Calculated properties

Crystal & Symmetry & Functional & Remark & Largest atomic moment [μB] & Magnetisation [T] & Size of the spin polarisation at Fermi level [%] & Lead of parallel spins over the best other order [meV per magnetic atom] \\
\hline
KNi2Te2 & I4/mmm & r2SCAN+rVV10 & the magnetic order is undecided & 0.65 & 0.00 & 0.0 & -1 \\